| Compound | Symmetry | Method | Result |
|---|---|---|---|
| Bi2MgTiO6 | P21/c | r2SCAN meta-GGA | theoretical band gap Eg 2.55 eV |
| YbAs2O6 | P-31m | HSE06 hybrid DFT | theoretical band gap Eg 0.42 eV |
| MnTi2Te6 | P-3m1 | r2SCAN+rVV10 | electronic density of states at the Fermi level N(EF) 0.49 per eV per atom |
| Ag4Ga2Al3 | P3m1 | r2SCAN meta-GGA | unscreened Drude plasma energy 7.39 eV; minimum Drude plasma frequency over polarization directions 6.49 eV; position of the lowest plasmon resonance 11.82 eV; −Re(ε)/Im(ε) at a wavelength of 633 nm 1.7; fraction of incident sunlight absorbed by an opaque specimen 16 %; visible transmittance T_vis at a film thickness of 10 nm 16 % |
| BaAgIn2 | R-3m | r2SCAN meta-GGA | unscreened Drude plasma energy 4.16 eV; minimum Drude plasma frequency over polarization directions 2.23 eV; position of the lowest plasmon resonance 9.63 eV; −Re(ε)/Im(ε) at a wavelength of 633 nm 0.02; fraction of incident sunlight absorbed by an opaque specimen 47 %; visible transmittance T_vis at a film thickness of 10 nm 45 % |
| Zn2NBr | Pna21 | r2SCAN meta-GGA | energy separation ΔE to the next valence band 0.00 eV |
| YZr2 | Cmcm | r2SCAN meta-GGA | bare plasma frequency ωpl 2.59 eV; Fermi velocity vF (rms) 2.77 ×10⁵ m/s; ρ0 × λ 23.0 ×10⁻¹⁶ Ω m²; lowest Drude plasma frequency 1.54 eV; largest principal plasma frequency 3.24 eV; resistivity × MFP along the best axis 15.4 ×10⁻¹⁶ Ω m² |
| PtBeSi | Pnma | r2SCAN meta-GGA | Pt 5d orbital occupancy per atom 8.8; centre of gravity of the occupied Pt 5d states with respect to the Fermi energy -5.51 eV; Si 3p orbital occupancy per atom 2.6; centre of gravity of the occupied Si 3p states with respect to the Fermi energy -5.16 eV |